With LAK on r2SCAN geometries, we obtain for a metal with a share of the trapped electrons at an O vacancy (charge 0) in low-density amorphous InGaZnO$_4$ (5.24 g/cm³) (remark: such values missed their lab check; a learned potential made the glass; some sites aren't minima in HSE06; some sites include a lasting rearrangement of the glass) a ⁷¹Ga QCC magnitude (C_Q), avg. of 24 sites where the metal is Ga of 21.2 MHz, a magnitude of the weakest ⁷¹Ga NMR quadrupolar coupling C_Q among 24 such Ga sites of 9.8 MHz, a maximum absolute ⁷¹Ga quadrupolar coupling constant C_Q among 24 sites where that atom is Ga of 37.8 MHz and a 1σ scatter in the magnitude of C_Q(⁷¹Ga) over 24 sites occupied by Ga of 7.5 MHz.